Calculated properties

rhombohedral Ti3VO6 (R3, #146)
functional: r2SCAN
theoretical energy band gap: 0.00 eV